Simulation summary

We ran DFT (PBEsol) on Al$_\text{Co}$ (site 4 of 4) in MnFe$_{2}$Co$_{2}$ in P3m1, No. 156 (with 6.25% aluminum) (remark: doubtful) and found that its a-axis length is 2.446 Å, its unit-cell edge length c is 19.59 Å, its average distance from the dopant site to its 12 nearest neighbors is 2.468 Å and its relative change in mean atomic volume is 1.603 %.

When neutral V$_\text{O}$ in LaYO$_{3}$ in P$\bar{6}$m2, No. 187 (cell size N$_{atoms}$ = 30) is calculated with r2SCAN meta-GGA, the mean radial displacement of the defect's first coordination shell (positive outward) is 0.090 Å and the maximum displacement of a host atom from its unrelaxed position is 0.105 Å.